| compound | space group | system | functional | maximum first-shell bond length around nickel [Å] | perpendicular strain ε_⊥ along the (001) normal [%] |
|---|---|---|---|---|---|
| La3Ni4Si4 | Immm, No. 71 | -1% biaxial strain in the (001) plane | GGA-PBEsol | 2.377 | 1.028 |